DFT results

Mn3(CO3)2Br2 [P-3] was studied in PBE, where its magnetic moment equals 0.38 μ_B/atom.